DFT results

compound; symmetry; case; theory; remark; result; lab value
Ni2Cu2Zn3Ge; R-3m; (11-20) slab; RPBE; relaxed again to a volume 9% larger than its try's; ΔE_H (RPBE) -0.11 eV; -
ordered Zr0.5Ti0.5O2; P2/c; -; r2SCAN+rVV10; -; formation energy from the elements -3.5 eV atom⁻¹; ZrTiO4 (Pbcn): formation enthalpy = -2024.1 kJ/mol (298 K)
Ta3Mo3N4; P4mm; -; r2SCAN; -; total magnetic moment per atom 0.0 μ_B/atom; -
LiPt; P-6m2; (0001) surface; r2SCAN; -; electron work function 2.6 eV; -
SrCe2O4; R-3m; -; r2SCAN; -; total magnetic moment per atom 0.0 μ_B/atom; -
Li3In17N18; Cm; -; r2SCAN; -; "crystallographic density D_x 6.57 g/cc; energy relative to the most stable decomposition products 20 meV/atom; energy of cohesion 3.60 eV atom⁻¹"; -
Mg11Zn4CrS16; I4/mmm; -; r2SCAN; -; bulk modulus B 83 GPa; -
Pr8CoV3O16(AsO4)4; I-42m; -; HSE06; 4f levels left out; calculated band gap including spin-orbit coupling 2.78 eV; -
CaMg30CrO32; P4/mmm; -; r2SCAN+U; -; cell volume per atom 10 Å³/atom; -
Ag5Ga6O12; I-4; -; r2SCAN; -; bulk modulus B 97 GPa; -
garnet-type La3Sc2Ga3O12; -; -; HSE06; -; "calculated E_g^dir 5.02 eV; calculated band gap including spin-orbit coupling 4.99 eV"; -
gadolinium zirconate (Gd2Zr2O7); Ama2; -; r2SCAN; the magnetic order is undecided; total magnetic moment per atom 0.0 μ_B/atom; -
Na2Li2Sr2CaSi2N6; Cm; -; r2SCAN; -; formation energy from the elements -0.9 eV atom⁻¹; -
Sn5Se9; R-3m; -; r2SCAN+rVV10; -; formation energy from the elements -0.4 eV atom⁻¹; -
ε-dititanium nitride; P42/mnm; -; r2SCAN; -; "ω_p,min over all directions 3.14 eV; maximum directional plasma frequency ω_p,max 5.19 eV; a-axis plasma energy ħω_p 3.14 eV; b-axis plasma energy ħω_p 3.14 eV; plasma frequency along the c axis 5.19 eV; square root of the Fermi-surface average of v_F² 4.02 10⁵ m/s"; -
CsAsS3; Cmce; -; r2SCAN+rVV10; -; formation energy from the elements -0.7 eV atom⁻¹; -
CsB4O6; P21/c; -; r2SCAN; with most of the surface rearranged; "degree of elongation of the equilibrium particle shape 2.08; degree of flatness of the equilibrium particle shape 1.12; Wulff-shape surface energy Σγ_hkl A_hkl/ΣA_hkl 0.52 J m-2; 5 nm particle formation energy -2.353 eV atom⁻¹"; -
Na3PO4; P213; -; r2SCAN; -; cell volume per atom 12 Å³/atom; -
MgIn4ON4; Imm2; -; r2SCAN+rVV10; -; total magnetic moment per atom 0.0 μ_B/atom; -
LiMn3Sb2; P4/nmm; -; r2SCAN; -; formation energy from the elements -0.3 eV atom⁻¹; -
SbB3N3F3; P21; -; HSE06; -; "calculated E_g^dir 4.49 eV; calculated band gap including spin-orbit coupling 4.25 eV"; -
Zr4Sb2O; I4/mmm; (101) slab; r2SCAN; -; electron work function 3.5 eV; -
Y2BiO2; I4/mmm; (103) surface; r2SCAN; -; ΔE_ads of undissociated H2 at the r²SCAN level -0.11 eV; -
Mg3Be8Al6GeSiN16; P3m1; -; r2SCAN; -; calculated energy band gap 3.5 eV; -